| crystal | space group | case | theory | remark | result |
|---|---|---|---|---|---|
| Sr3PdSn3Bi2 | P-62m, no. 189 | - | MACE-MPA-0 (machine-learned potential) | - | volume 31 Å³/atom |
| Cu3ScIn2O6 | C2/m | - | AM05 | - | volume 14 Å³/atom |
| Si7C3Ge4 | P1, no. 1 | Sn dopant on a Si site (site 6 of 7), 1 out of 14 | r2SCAN | - | lattice constant a 3.574 Å; lattice constant b 6.209 Å; lattice constant c 10.81 Å; mean distance from the doped site to its 3 nearest neighbours 2.271 Å; change in volume per atom 2.902 % |
| BeHgZnTe3 | Imm2 | - | PET-OMat-S+D3(BJ) (machine-learned potential) | - | energy of formation -0.2 eV/atom |
| Rb2KTa3O9 | P3m1, no. 156 | - | MACE-MPA-0 (machine-learned potential) | - | energy of formation -2.7 eV/atom |
| ScZnIn (11-20) | P63mc, no. 186 | film thickness 6.7 Å | r2SCAN | - | mean distance to the nearest neighbour 2.812 Å; distance between the film's outermost nuclei 4.986 Å; shortest distance between two atoms 2.655 Å |
| Sn2GeSi2 | Imm2 | In substituting for Si (site 4 of 4), 25% In | LDA | - | density of states within about 0.4 eV of the Fermi level 0.187 states/eV per atom |
| Zn5S3Te2 | Cm, no. 8 | neutral Te vacancy defect (site 2 of 2), 30-site supercell | HSE06 | - | calculated widest gap near the Fermi level 1.652 eV; calculated gap between filled and empty levels 1.652 eV |
| Sc2CuGe2 (010) | C2/m, no. 12 | film thickness 6.0 Å | vdW-DF3-opt1 | - | work function 4.1 eV |
| InBiO4 | Cmmm, no. 65 | - | HSE06 | - | calculated band gap 0.7 eV |
| LaCrSe3 | Pnma | (010) surface, 5.9 Å film | SOGGA | - | net moment 0.6 μB/atom |
| NaFeGe2O6 | C2/c | (110) surface, 13.1 Å film | r²SCAN+rVV10 | not the ground state | electron affinity 5.2 eV |
| La2Au4CuGa3 | P-4m2 | Pd substituting for Au (site 3 of 3), 25% Pd | rSCAN | - | density of states within about 0.4 eV of the Fermi level 0.548 states/eV per atom |
| LuPtSi | Fdd2, no. 43 | - | r2SCAN | - | lattice constant c 14.29 Å; density 11.46 g/cm³; mean distance to the nearest neighbour 2.587 Å; mean distance from Pt to its 3 nearest neighbours 2.351 Å |
| PdAuSnSb | P3m1, no. 156 | - | PBEsol | - | lowest optical phonon at the zone centre (negative if imaginary) 66.29 cm⁻¹ |
| In3Se4 | P-43m, no. 215 | - | r2SCAN | - | lattice constant a 6.028 Å |
| Ti2WAl (110) | Fm-3m, no. 225 | film thickness 4.5 Å | PBEsol | - | surface energy 2.4 J/m2 |
| Pt2PdNi3 | C2, no. 5 | Ga dopant on a Ni site (site 3 of 3), 1 out of 18 | EV93 | - | density of states within about 0.4 eV of the Fermi level 1.284 states/eV per atom; spin polarisation near the Fermi level -54.84 %; net spin moment of the cell 17.7 μB; largest spin moment on one atom 0.852 μB |
| CoNi4 | R-3m, no. 166 | - | r2SCAN | - | volume 11 Å³/atom |
| Sc3Zn4Si2 | P31m | - | r2SCAN | - | density of states within about 0.4 eV of the Fermi level 0.346 states/eV per atom |
| MgZr (100) | P4/nmm, no. 129 | film thickness 9.2 Å | r2SCAN | - | mean distance to the nearest neighbour 3.029 Å; distance between the film's outermost nuclei 7.681 Å; shortest distance between two atoms 2.954 Å |
| RhSn | P63/mmc | (10-10) surface, 10.1 Å film | LDA | doubtful | density of states within about 0.2 eV of the Fermi level 0.321 states/eV per atom |
| Ru2CoNiGe4 (010) | Cm, no. 8 | film thickness 3.7 Å | HSE06 | - | work function 4.9 eV |
| CoPdNi2 (100) | I-4m2, no. 119 | film thickness 8.9 Å | PBEsol | - | mean distance to the nearest neighbour 2.471 Å; distance between the film's outermost nuclei 7.323 Å; shortest distance between two atoms 2.417 Å |